Within HSE, N on O's site next to interstitial Li in α-quartz SiO2 (P3221) (net spin 1 μB at charge -1 and 0 μB at charge -2, in a metastable form at charge -2) (remark: one charge is never the lowest (negative U); the pair isn't bound at some charges) is found to have a trap level Et − Ev (−/2−) of 7.16 eV and a trap depth Ec − Et (−/2−) of 0.66 eV.

Within optB88-vdW//rev-vdW-DF2, the reaction AlH3(N(CH3)3)* → AlH3* + N(CH3)3* on Al-terminated Al3Ti(110) precovered with 15.0 F per nm² (A = 1.4 nm²) (remark: the same calculation in rev-vdW-DF2 missed its lab check on clean surfaces' barriers; the surface itself rearranges; counts from the reactant's rearranged layer; may include a further rebuilding of the surface; it binds differently on the clean surface) is found to have a transition-state destabilisation relative to the clean surface, both energies referenced to the gas (positive = less stable) of 1.17 eV.

near-interfacial V_O defect with one F atom added, a-La2O3 on a-SiO2 (0.3 Å into the a-SiO2 from interface 1) was studied in HSE (remark: one site in one model; shallow levels aren't counted; includes a wider rearrangement of the stack; its depth differs with its charge), where its stable charge state at the a-La2O3 VBM equals 1 e and its equilibrium charge state at EF = EC in a-La2O3 equals -1 e.

Within r2SCAN+rVV10, a surface O atom (bonded to Zn, and to In of the adsorbate; accepting an H bond from O; 0.6 Å above the adsorbate-free surface's top heavy atom) beside the adsorbed product of the step O-In(NMe2)2* + H2O → O-In(NMe2)(OH)* + HNMe2 (earlier: In(NMe2)3 monomer binds at O-H and loses NMe2 as HNMe2) on hydroxylated wurtzite ZnO(0001), with 5.6 bridging OH per nm² (coverage 0.92 per nm²) (remark: the slab has an unscreened polarization field; the product may have lower forms) is found to have an internuclear distance of the oxygen-zinc bond of 1.90 Å, an interatomic distance of the O-In bond (substrate to adsorbate) of 1.98 Å and an accepted H-bond length (H···acceptor, O donor) of 1.86 Å.